Computed values

- RhF3 (R-3c), (01-12) surface, ending in half a plane of F over F and Rh, from the bulk band edges: hybrid DFT (HSE06) ionization potential 9.63 eV